At the HSE06 on r2SCAN geometries level, an O atom (bonded to 2 In, 1 Ga and 1 Zn; 3.26 Å from the defect) at an O vacancy (charge 0; the missing O was bonded to 1 In, 1 Ga and 1 Zn; nearest metals Ga at 1.5 Å, In at 1.9 Å, Zn at 3.0 Å, Zn at 3.4 Å and Zn at 3.7 Å) in amorphous InGaZnO4 of low density (5.24 g/cm³) (remark: such values missed their lab check; a learned potential made the glass) shows a C_Q (e²qQ/h) of ¹⁷O of 3.08 MHz.

According to r2SCAN+rVV10 on rescaled rev-vdW-DF2 geometries, Mo in place of one N atom in the top plane of the TiN(100) surface (structural relaxation displaces molybdenum from the site) (remark: the same calculation in rev-vdW-DF2 missed its lab check on pure metals) has a substitution energy (Mo taken from solid Mo, N returned to gaseous NH3 minus 3/2 H2) of 5.26 eV and a solute segregation energy (zero at the corresponding site 4.3 Å deep, negative where this site is more stable) of -5.16 eV.

At the transition-state theory on CCSD(T)//PBE0-D3(BJ) level, the gas-phase reaction GeMe3(iBu) → GeHMe3 + Me2C=CH2 (remark: not checked against measurements) shows a log10 of the high-pressure-limit rate constant in s⁻¹ at 200 °C of -27.3, a log10 of the high-pressure-limit rate constant in s⁻¹ at 300 °C of -20.2 and a log10 of the high-pressure-limit rate constant in s⁻¹ at 400 °C of -15.2.

According to DD-PBE0 on HSE06 geometries, the N-N pair (N$_{O}$–N$_{O}$) in monoclinic HfO$_{2}$ (charge -1, spin 1/2, on the O site with 4 Hf at a mean 2.20 Å and the O site with 4 Hf at a mean 2.20 Å, about Ci symmetry, nucleus: Hf with 5 O at 2.05 to 2.26 Å and 2 N at 2.11 to 2.25 Å, 2.11 Å from the atom with the most spin, mean of 2 alike) (remark: this charge is never the stable one) has a Voronoi spin population of the atom of 0.002 electrons.

According to r2SCAN ΔSCF on r2SCAN+rVV10 geometries, a C atom (in C6H19GaN3; bonded to 3 H and N; C-N 1.48 Å; one of 2 alike) of reacted Ga(NMe2)3 (turned into C6H19GaN3 (with H from the slab, on O)) on α-cristobalite SiO$_{2}$ (101) with silanol number α$_{OH}$ = 4.9 nm⁻² (single silanols) (0.61 nm⁻² coverage) (remark: its lab check passed, but had no case like this; other products may be lower) has a C 1s core-level binding energy (CLBE, from the surface's pre-adsorption vacuum level, aligned to one measured peak) of 291.90 eV.

According to r2SCAN+rVV10//rev-vdW-DF2, the reaction CH3C(CH2)(O)C(CH2)CH2* → CH3C(CH2)(O)C(CH)CH2* + H* on Ru(10-11) (remark: not checked against measurements) has a Δ$_{r}$E for separately adsorbed species of -0.35 eV.

According to PBE0-D3(BJ)//ωB97X-D3(BJ), the reactant complex of the gas-phase oxidative addition Ru(tmm)(CO)2 + N2H4 → Ru(NH2)2(tmm)(CO)2 (singlet; tmm: trimethylenemethane) (remark: not checked against measurements) has a ΔH_298 with respect to the isolated reactants of -128.2 kJ mol⁻¹.

According to ωB97M(2)//PBE0-D3(BJ), the gas-phase reaction In(CF3)Cl2 → In(CF3)Cl + Cl (remark: not checked against measurements) has a bond dissociation enthalpy at 298 K of 368.6 kJ mol⁻¹.

According to r2SCAN meta-GGA, an O atom (bonded to 2 In and 2 Zn; 3.29 Å from the defect) at an O vacancy holding one H (charge -1; as H on metal; the missing O was bonded to 1 In and 3 Zn; nearest metals Ga at 1.5 Å, In at 1.8 Å, Zn at 2.5 Å, Zn at 2.6 Å and Zn at 3.3 Å) in amorphous In-Ga-Zn oxide (In:Ga:Zn = 1:1:4) (remark: such values missed their lab check; a learned potential made the glass; metals trap two of the electrons, and in HSE06 such forms are almost never as stable as charge +1) has a C_Q (e²qQ/h) of ¹⁷O of -2.17 MHz and a quadrupole asymmetry parameter η of 0.59.

According to BEEF-vdW on rescaled rev-vdW-DF2 geometries, the Ir(100) slab with a single Ge-for-Ir substitution at 1.8 Å depth (remark: the same calculation in rev-vdW-DF2 missed its lab check on pure metals; the real surface reconstructs, unlike this one; metastable, as the impurity lies over 1 eV lower away from the site) has an E$_{f}$(Ge_Ir) with respect to solid Ge and Ir of 0.38 eV and a solute segregation energy (zero at the corresponding site 3.8 Å deep, negative where this site is more stable) of -0.14 eV.

At the scalar-relativistic Hartree-Fock level, an isolated neutral Ne–K atom pair (lowest state found, referenced to the free atoms) (remark: not checked against measurements) shows an interaction energy at a separation of 0.125 Å of 9683.3 eV, an interaction energy at a separation of 0.15 Å of 7116.7 eV, an interaction energy at a separation of 0.2 Å of 4155.5 eV, an interaction energy at a separation of 0.25 Å of 2608.6 eV, an interaction energy at a separation of 0.3 Å of 1745.8 eV and an interaction energy at a separation of 0.35 Å of 1236.4 eV.

According to scalar-relativistic r2SCAN, an isolated neutral Kr–Sn atom pair (spin treatment: unrestricted, state: lowest found) has a 2M_S at R = 0.3 Å of 2, a 2M_S at R = 0.35 Å of 2, a 2M_S at R = 0.4 Å of 2, a 2M_S at R = 0.45 Å of 4, a 2M_S at R = 0.5 Å of 4 and a 2M_S at R = 0.6 Å of 4.